First-principles data

| formula | space group | system | theory | remark | result |
|---|---|---|---|---|---|
| tetragonal La2FeIn8 | P4/mmm | Y_La, 1 in every 8 substituted | r2SCAN | not the ground state | electronic DOS in a window of about ±0.4 eV centered on the Fermi energy 0.487 states/eV per atom; spin polarization near the Fermi level -12.81 %; total magnetization of the cell 9.71 μ_B; highest spin moment of any atom 2.629 μ_B |
| Sr2Au4Ga3Al | P-4m2 | neutral Ga-on-Au antisite (site 1 of 3), 30-atom cell, from the pure elements | HSE06 | doubtful: it includes the strain energy of another functional's geometry | E_form 0.12 eV |
| cubic Ti2MnFe | Fm-3m | (110) surface plane, 8.3 Å thick layer | BEEF-vdW | doubtful | WF 4.62 eV |
| monoclinic CaAg2Cu9 | C2/m | neutral V_Cu (site 2 of 3), relative to the pure elements, supercell of 36 atoms | r2SCAN | - | E_form 0.66 eV |